Computed values

We ran PBEsol on trigonal CaGaSiH (P3m1, #156) (-3% biaxial strain in the (0001) plane) and found that its compression modulus is 72 GPa.
We ran PET-OMAD-S (machine-learned potential) on K4ICl3 (Pm-3m) and found that its compression modulus is 16 GPa.
When HfZrN2 (P4/mmm) is calculated with PBEsol, the compression modulus is 281 GPa.
When hexagonal TaMo2N3 (P-62m, #189) is calculated with MACE-MPA-0 (machine-learned potential), the compression modulus is 405 GPa.
When trigonal AgNiSn2 (P-3m1, #164) is calculated with MACE-MPA-0 (machine-learned potential), the compression modulus is 68 GPa.
When ilmenite cadmium metastannate (R-3, #148) is calculated with PET-OMAD-S (machine-learned potential), the compression modulus is 139 GPa. Experiment gives CdSnO3 (phase not stated) a bulk modulus of 185 GPa.
When cubic Hf3Ge (Pm-3n, #223) is calculated with PBEsol, the compression modulus is 124 GPa.
When dolomite-type SrB2SnO6 (R-3) is calculated with PBEsol, the compression modulus is 114 GPa.
When half-Heusler ScNiBi is calculated with PET-OMAD-S (machine-learned potential), the compression modulus is 93 GPa.
When rhombohedral InAlN2 (R-3m, #166) is calculated with PBEsol, the compression modulus is 214 GPa.
We ran PBEsol on alpha-germanium (at 3 GPa) and found that its compression modulus is 82 GPa. In experiments on Ge (Fd-3m) at ambient pressure, the bulk modulus is 77.2 GPa (isothermal).
When rock-salt CaS (Fm-3m) is calculated with LDA, the compression modulus is 68 GPa. In the lab, it shows a bulk modulus of 56.7 GPa (oldhamite, isothermal, high-pressure XRD).
We ran PBEsol on rhombohedral AgBiSe2 (R-3m) and found that its compression modulus is 69 GPa.
When cubic NbVIr6 (Fm-3m, #225) is calculated with PET-OMAD-S (machine-learned potential), the compression modulus is 318 GPa.
When antifluorite potassium telluride is calculated with PBEsol, the compression modulus is 14 GPa.
We ran PBEsol on AlB2-type VB2 (P6/mmm) and found that its compression modulus is 300 GPa. Experimentally, it has a bulk modulus of 322 GPa.